DFT results

Task: estimate the HSE06 result for AlInSrTeSe3 (No. 39) (remark: doubtful: it includes the strain energy of another functional's geometry).
Answer: energy of mixing from SrInAlTe4 and SrInAlSe4 in the P4/nbm structure 14.05 meV/atom